Calculated properties

Crystal & Method & Remark & std. dev. of ΔE$_r$ among sites (O vacancy filling, reactant ½Cl$_2$, charge state 0 to +1, Fermi level at the CB minimum) [eV] & std. dev. of ΔE$_r$ among sites (O vacancy filling, reactant ½Cl$_2$, charge state +2 to +1, Fermi level at the CB minimum) [eV] \\
\hline
Cl dopant at the O site of amorphous Ga-Zn-O with cation ratio Ga:Zn = 2:1 & HSE06 (relaxed in HSE06) & a learned potential made the glass; not checked against measurements & 0.39 & 0.20 \\
substitutional chlorine impurity (Cl_O) in amorphous In-Ga-Zn-O of composition In:Ga:Zn = 1:4:1 & HISS & a learned potential made the glass; not checked against measurements; the sites that gave a value needn't be typical & 0.62 & 0.67 \\